Calculated properties

gaseous OsH3 (name: osmium trihydride) was studied in ωB97M-V//ωB97X-D3(BJ) (remark: a ground state's spin is unsure), where its Os 5d character of the excess-electron orbital in the relaxed anion equals 59 %, its Os 6s character of the excess-electron orbital in the relaxed anion equals 33 %, its H 1s character of the excess-electron orbital in the relaxed anion equals 5 % and its root-mean-square radius of the excess electron's orbital at the optimized anion geometry equals 1.6 angstrom.